Computed values

WZ AlAs (+1.5% biaxial strain in the (0001) plane) was studied in GW (G₀W₀@LDA), where its calculated direct gap E_g,dir equals 2.003 eV. In experiments on unstrained AlAs (F-43m), the smallest direct gap is 3.13 eV (Gamma-Gamma).
Within revPBE, CaCoO3 (Pm-3m) (remark: doubtful) is found to have a magnetization M of 0.5 Bohr magnetons per atom.